quartz-type GaAsO$_{4}$(10$\bar{1}$1) slab, outermost layer half a plane of Ga, subsurface GaO / r²SCAN / average surface formation energy: 0.93 J m-2 / height of occupied surface states above the valence-band maximum (VBM): 1.32 eV / directionally averaged mean tensile surface stress f: 0.1 N/m
Ho$_{2}$Si$_{4}$CN$_{6}$ (#14), point defect Sm$_{Ho}$, site 4e at 0.17 0.07 0.91 / r2SCAN with HSE06 band edges (remark: Its formation energy is below zero at every Fermi level, so either the crystal takes up this defect in bulk, or a competing phase that would limit it isn't listed) / unpaired electron count excluding 4f shells at charge +1: 1 / unpaired electron count excluding 4f shells at charge 0: 0.00
InNiSr$_{3}$O$_{6}$(0 1 0) slab (#15), outermost layer 2 Sr, subsurface 2 O / r2SCAN+U / isotropic part of the surface stress tensor (positive for tension): 1.0 N/m
Sn$_{2}$CuSr(1 1 0) slab (#63), outermost layer Sr, subsurface Sn / r²SCAN / vertical relaxation of surface strontium (negative towards the centre of the slab): -0.26 angstrom
AlFeCa$_{2}$PO$_{3}$ (#129) / r²SCAN / atomic volume: 12.8 Å3/atom
BaSeF(1 0 $\bar{1}$) slab (#12), outermost layer Ba, subsurface Se, from the bulk band edges / r2SCAN+rVV10 / ionization potential (IP): 4.22 eV
BaGeAs$_{2}$O$_{8}$(0 0 1) slab (#12), outermost layer half a plane of Ba, subsurface O / r²SCAN / height of occupied surface states above the valence-band maximum (VBM): 0.16 eV / isotropic part of the surface stress tensor (positive for tension): -0.4 N/m
sillimanite (Al$_{2}$SiO$_{5}$), point defect Co$_{Al}$, site 4a at 0 0 0 / r2SCAN with HSE06 band edges / luminescence band width at 300 K for capture of an electron by the defect with charge +1: 0.68 eV